{"compound": "Mg5CdSe6", "space_group": "C2/m", "method": "MACE-MPA-0 (machine-learned potential)", "remark": "doubtful: a label or description may not fit the structure that was computed", "alloy formation enthalpy from the P3121 parent compounds CdSe and MgSe [meV atom⁻¹]": 17.49}